Benchmark for Cs3Gd2Br9 (R-3c)

Lattice constant a. Calculations give 14.03 Å with PBE+U. Measurements give 13.721 Å (Cs3Tl2Cl9 type, Guinier powder diffraction).

Lattice constant c. Calculations give 20.18 Å with PBE+U. In the lab it is 19.39 Å (Cs3Tl2Cl9 type, Guinier powder diffraction).